[PBEsol] Cs2AgRhCl6 in Fm-3m: electron band mass = 0.41 m_0
[SevenNet-0 (machine-learned potential)] tetragonal Ti₃Ru₅Al₂ in P4/mmm: B_0 = 214 GPa